DFT results

- Ba24AuIn16P31 [P1, triclinic], carriers: holes: HSE06 without spin-orbit coupling, averaged at 300 K, over all directions HSE06 mean hole effective mass without spin-orbit coupling 2.39 m_e
- MgBe3Te4 [Pmn21], carriers: holes: HSE06 without spin-orbit coupling, averaged at 300 K, over all directions HSE06 mean hole effective mass without spin-orbit coupling 0.65 m_e
- Cd7InP16 [P1, triclinic], carriers: holes: HSE06 without spin-orbit coupling, averaged at 300 K, over all directions HSE06 mean hole effective mass without spin-orbit coupling 1.07 m_e